AgPb2IBr4 (C2/m) by r2SCAN + SOC => r2SCAN gap with SOC 2.02 eV
C15H10ClNO (P-1, No. 2) by r2SCAN+rVV10 => electron effective mass for density of states calculations 6.5 m0, conduction-band effective DOS at room temperature 4.2e+20 cm^-3, splitting between the lowest and second-lowest conduction bands 0.02 eV, mh* 4.5 m0, m*_DOS,h 7.4 m0, VB effective density of states at room temperature 5.1e+20 cm^-3